Simulation summary

compound; case; method; remark; thermochemical threshold energy at 0 K [eV]
the gas-phase dissociative ionization e⁻ + ScBr2(NH2) → ScBr(NH2)⁺ + Br + 2 e⁻; -; ωB97M-V//ωB97X-D3(BJ); not checked against measurements; 10.98
gas-phase dissociative ionization e⁻ + TiCpH → TiH + Cp⁺ + 2 e⁻; -; r2SCAN-D4//ωB97X-D3(BJ); not checked against measurements; 12.36
electron-induced heterolysis GeF2(OH) → GeF2⁺ + OH⁻ in the gas phase; -; CCSD(T)//ωB97X-D3(BJ); not checked against measurements; 11.75
gas-phase dissociative ionization e⁻ + InMe(NH3) → InMe⁺ + NH3 + 2 e⁻; -; ωB97M-V//ωB97X-D3(BJ); not checked against measurements; 7.73
gas-phase ion-pair dissociation e⁻ + CHF2OCH3 → CH3OCHF⁺ + F⁻ + e⁻; parent molecule: difluoromethyl methyl ether; ωB97M-V//ωB97X-D3(BJ); not checked against measurements; 8.77
gas-phase dissociative electron attachment e⁻ + GeH2(NCMe) → GeH2⁻ + MeCN; NCMe: acetonitrile; r2SCAN-D4//ωB97X-D3(BJ); not checked against measurements; -0.47
the gas-phase dissociative electron attachment e⁻ + MgF(NH2) → MgF + NH2⁻; -; B2GP-PLYP-D3(BJ)//ωB97X-D3(BJ); not checked against measurements; 2.83
gas-phase dissociative electron attachment e⁻ + TaF4(OSiMe3) → TaF3(OSiMe3)⁻ + F; -; PBE0-D3(BJ)//ωB97X-D3(BJ); not checked against measurements; 4.62